Relaxed structures from a DFT study of the reaction RuF5* → RuF4* + F* on Ru(0001) precovered with 4.9 C2H5 per nm²

They can include metastable forms and reference structures, such as a clean host or a free molecule. Learned potentials proposed many of the starting structures, and made any amorphous part.

A slab (C10H25Ru64), relaxed in rev-vdW-DF2 with the first 32 atoms held:
99
Lattice="10.8425 0 0 -5.4212 9.3898 0 0 0 25" pbc="T T F"
Ru 0 1.565 6
Ru 2.711 1.565 6
Ru 5.421 1.565 6
Ru 8.132 1.565 6
Ru -1.355 3.912 6
Ru 1.355 3.912 6
Ru 4.066 3.912 6
Ru 6.777 3.912 6
Ru -2.711 6.26 6
Ru 0 6.26 6
Ru 2.711 6.26 6
Ru 5.421 6.26 6
Ru -4.066 8.607 6
Ru -1.355 8.607 6
Ru 1.355 8.607 6
Ru 4.066 8.607 6
Ru 1.355 0.783 8.138
Ru 4.066 0.783 8.138
Ru 6.777 0.783 8.138
Ru 9.487 0.783 8.138
Ru 0 3.13 8.138
Ru 2.711 3.13 8.138
Ru 5.421 3.13 8.138
Ru 8.132 3.13 8.138
Ru -1.355 5.477 8.138
Ru 1.355 5.477 8.138
Ru 4.066 5.477 8.138
Ru 6.777 5.477 8.138
Ru -2.711 7.825 8.138
Ru 0 7.825 8.138
Ru 2.711 7.825 8.138
Ru 5.421 7.825 8.138
Ru 8.15 1.556 10.249
Ru 4.08 3.9 10.243
Ru -2.7 6.259 10.238
Ru -0.005 1.565 10.269
Ru 2.722 1.58 10.261
Ru 5.428 1.566 10.292
Ru -1.351 3.918 10.281
Ru 1.386 3.901 10.255
Ru 6.776 3.92 10.276
Ru 5.432 6.247 10.265
Ru -0.002 6.278 10.28
Ru 2.722 6.251 10.256
Ru -4.055 8.595 10.267
Ru -1.351 8.594 10.264
Ru 1.343 8.617 10.292
Ru 4.079 8.624 10.255
Ru 1.351 0.759 12.309
Ru 4.063 0.787 12.337
Ru 6.794 0.82 12.345
Ru 0.031 3.15 12.325
Ru 8.132 3.146 12.348
Ru 5.395 3.18 12.322
Ru -1.388 5.511 12.314
Ru 1.35 5.457 12.305
Ru 6.805 5.475 12.32
Ru 2.719 7.82 12.303
Ru 5.41 7.801 12.322
Ru 9.444 0.835 12.367
Ru 2.699 3.165 12.386
Ru 4.096 5.547 12.372
Ru 0.018 7.8 12.409
Ru -2.712 7.885 12.377
H 1.686 0.566 14.143
C 8.338 1.546 14.095
C 1.531 3.685 14.134
C 4.1 6.919 14.069
C -2.848 9.187 14.085
H 8.148 2.685 14.234
H 0.412 3.383 14.222
H 3.183 7.611 14.21
H 4.968 7.691 14.18
H 3.474 0.484 14.273
H 7.279 1.127 14.259
H 1.468 4.803 14.302
C 0.2 7.375 14.536
H 1.019 6.649 14.688
H -0.726 6.815 14.761
H 9.285 0.085 15.428
C 9.114 1.17 15.373
H -0.746 1.661 15.383
C 2.155 3.11 15.421
H 3.244 3.255 15.438
H 5.054 5.47 15.394
C 4.18 6.137 15.392
H -4.016 7.862 15.359
C -3.062 8.406 15.395
H -0.244 9.38 15.362
H 1.966 2.031 15.495
H 3.283 5.52 15.531
C 0.407 8.511 15.538
H 1.444 8.875 15.508
H -2.267 7.668 15.556
H 8.565 1.474 16.282
H 1.725 3.585 16.321
H 4.255 6.819 16.259
H -3.079 9.082 16.27
H 0.219 8.16 16.571
